{"formula": "D022 InPd₃", "case": "pressurized to 5 GPa", "xc": "WC", "calculated energy gap [eV]": 0.0}
{"formula": "Al2Sn4O11", "sg": "P-1", "xc": "SCAN+rVV10", "remark": "doubtful: it includes the strain energy of another functional's geometry", "formation energy from the elements [eV atom⁻¹]": -2.2}
{"formula": "Ca2GaSn", "sg": "Amm2", "xc": "HSE06", "calculated energy gap [eV]": 0.0}
{"formula": "Co2Al2Ge", "sg": "P-3m1", "xc": "TPSS", "DOS within ~0.2 eV of EF [states/eV per atom]": 0.626}